{"compound": "LaGaF6", "space_group": "#148", "system": "lattice fixed to that of LaRhF6", "method": "DFT-r2SCAN", "remark": "doubtful: it relaxed to a cell whose proportions differ from the given one's by over 8%", "wavenumber of the lowest-lying optical phonon at the Brillouin zone centre (negative if imaginary) [cm⁻¹]": 110.1, "one-third of the trace of the high-frequency dielectric tensor": 2.194, "mean long-wavelength refractive index": 1.481, "birefringence n_∥ − n_⊥ relative to the optic axis": 0.025}